PET-MAD-S 1.6 (machine-learned potential) run on monoclinic palladium selenide (Pd3Se4) [#12], -1% [100] uniaxial strain finished: average volume per atom = 20 Å³/atom
PET-OMat-S (machine-learned potential) run on PdNi2Sn [P4/mmm] finished: average volume per atom = 14 Å³/atom
PET-MAD-S 1.6 (machine-learned potential) run on rhombohedral indium aluminum oxide (InAlO3) [#161], biaxial ε_∥ = -1.5%, (0001) plane finished: average volume per atom = 10 Å³/atom
PBEsol run on orthorhombic intermetallic HfSc2Pt2Ag3 [#38] finished: average volume per atom = 18 Å³/atom